Calculated properties

Ag3BiSe4 (space group C2/m) was studied in HSE06 hybrid DFT, where its calculated band gap equals 0.00 eV. Mn3Co3Ga2 (space group R3m) was studied in r2SCAN meta-GGA, where its weighted surface energy of the Wulff shape equals 2.096 J/m2, its ECS flatness equals 1, its elongation of the equilibrium crystal shape equals 1, its ECS sphericity equals 0.96 and its formation energy of a 5-nanometer particle equals -0.057 eV/atom.